Simulation summary

optB88-vdW//r²SCAN+rVV10 gives the reaction O-H* + Mo(NtBu)2(NMe2)2 → O-Mo(NtBu)2(NMe2)* + HNMe2 (Mo(NtBu)2(NMe2)2 = bis(tert-butylimido)bis(dimethylamido)molybdenum) on model Ru native oxide: disordered RuO2 overlayer on Ru(0001), 3.8 OH per nm² (surface cell area 1.57 nm²) (remark: r2SCAN+rVV10 missed its lab check on barriers; a lower path may exist; includes a change of the surface's moments; its electronic state is in doubt; one patch of a glass that a learned potential made) an activation barrier relative to the adsorbed state of 0.74 eV. rev-vdW-DF2//r²SCAN+rVV10 gives the reaction C2H5O* → C2H4 + OH* at a full inhibitor layer of ethanol (bound by EtOH + OH* → C2H5O* + H2O; 5.7 per nm²) on wurtzite-type CoO(0001) surface with a bridging OH coverage of 5.7 nm⁻² (model of the native oxide of Co) (surface cell area 1.40 nm²) (remark: r2SCAN+rVV10 missed its lab check on layers' densities and losses; the initial surface has a lower form; the reference surface relaxed to a lower form; this method nearly closes the oxide's gap) an activation energy of 1.85 eV, a heat of reaction at the DFT energy level (ΔE), to adsorbed products of 0.17 eV and a ΔE_rxn (separated products) of 0.87 eV. rev-vdW-DF2//r²SCAN+rVV10 gives the reaction Mo(NtBu)2(NMe2)* + H2 → MoH(NtBu)2* + HNMe2 on hydroxylated monoclinic ZrO2(-111), with 4.5 bridging OH per nm², carrying the product of O-H* + Mo(NtBu)2(NMe2)2 → O-Mo(NtBu)2(NMe2)* + HNMe2 (surface cell area 1.33 nm²) (remark: not checked against measurements) an activation barrier relative to the adsorbed state of 1.65 eV, an energy of the transition state with respect to the separated reactants of 1.57 eV, a reaction energy from the separated reactants to the adsorbed products of -0.01 eV, a ΔE, separated reactants → separated products of 0.77 eV and a gaseous product desorption energy of 0.78 eV. rev-vdW-DF2//r²SCAN+rVV10 gives the reaction O-H* + RuCp2 → O-Ru(C5H5)* + CpH (RuCp2 = bis(cyclopentadienyl)ruthenium) on hydroxylated monoclinic HfO2(-111) surface with 2.3 terminal and 2.3 bridging OH groups per nm² (surface cell area 1.31 nm²) (remark: r2SCAN+rVV10 missed its lab check on barriers; the reference surface relaxed to a lower form) an activation barrier relative to the adsorbed state of 1.81 eV and an energy of the transition state with respect to the separated reactants of 1.16 eV. r²SCAN+rVV10 gives the reaction Hf(OiPr)4 → C12H27HfO4* + H* (by C-H scission, with the H going to the surface's N; Hf(OiPr)4 = tetraisopropoxohafnium) on bare cubic TaN(100), distorted (1.54 nm² cell) (remark: this method missed its lab check on barriers; a structure isn't fully relaxed; the ideal slab's distortion is peculiar to this cell) an activation barrier relative to the adsorbed state of 1.38 eV and an energy of the transition state with respect to the separated reactants of -3.53 eV. ωB97M-V//r²SCAN+rVV10 predicts that the reaction Ru(dmpd)* + H2 → RuH* + Hdmpd on β-Si3N4(0001) with 6.0 OH and 6.0 NH per nm², carrying the product of O-H* + Ru(dmpd)2 → O-Ru(dmpd)* + Hdmpd (surface cell area 1.50 nm²) (remark: not checked against measurements; a spin crossing wasn't calculated; the precursor's own reaction is doubtful; the saddle may be that of another motion; the slab has a lower form) has an activation barrier relative to the adsorbed state of 0.39 eV and an energy of the transition state with respect to the separated reactants of 0.13 eV. r²SCAN+rVV10 gives the reaction Ru(EtCp)2 → Ru(EtCp)* + EtCp* (Ru(EtCp)2 = bis(ethylcyclopentadienyl)ruthenium) at a full inhibitor layer of bis(dimethylamino)dimethylsilane (bound by SiMe2(NMe2)2 → SiC6H17N2* + ½ H2; 0.7 per nm²) on bare Co(0001) (1.47 nm² cell) (remark: not checked against measurements; from a constrained structure, not a true saddle; the inhibitors move aside, over an unknown barrier) an activation barrier relative to the adsorbed state of 0.51 eV. optB88-vdW//r²SCAN+rVV10 gives the reaction MoO2(acac)2 → MoO2(acac)* + acac* (MoO2(acac)2 = bis(acetylacetonato)dioxomolybdenum) on Ru(0001) (clean surface) (surface cell area 1.57 nm²) (remark: r2SCAN+rVV10 missed its lab check on barriers; a bond of the adsorbed molecule is much longer than in the gas; a higher saddle may lie on the way; an unconfirmed saddle) an activation barrier relative to the adsorbed state of 0.60 eV.